Simulation summary

| compound | case | functional | remark | shift of the onset of the O K-edge absorption (relative to the same atom without the defect, mean over the 3 sites where it's bonded to 3 In) [eV] | shift of the onset of the O K-edge absorption (relative to the same atom without the defect, mean over the 3 sites where it's bonded to 3 In and 1 Zn) [eV] | shift of the onset of the O K-edge absorption (relative to the same atom without the defect, mean over the 6 sites where it's bonded to 4 In) [eV] | shift of the centroid of the O K-edge absorption (relative to the same atom without the defect, mean over 25 sites) [eV] | shift of the centroid of the O K-edge absorption (relative to the same atom without the defect, lowest of 25 sites) [eV] | shift of the centroid of the O K-edge absorption (relative to the same atom without the defect, highest of 25 sites) [eV] |
|---|---|---|---|---|---|---|---|---|---|
| amorphous indium gallium zinc oxide with an atomic ratio of In:Ga:Zn = 4:1:1 | O atom (of those within 4 Å) whose 1s level changes most at an O vacancy (charge 0) | r²SCAN with half a core hole | such values missed their lab check; a learned potential made the glass; some sites may ionize in a larger cell; some sites aren't minima in HSE06; some sites include a lasting rearrangement of the glass | -0.24 | -0.88 | -0.51 | -0.21 | -0.47 | 0.14 |